Calculated properties

1. hcp Pt (10-10), 12.0 Å film: PET-MAD-S 1.6 (machine-learned potential) E_surf 1.14 J m⁻²; vs measured: Pt (Fm-3m): mean surface energy = 2.28 J/m² (at the melting point)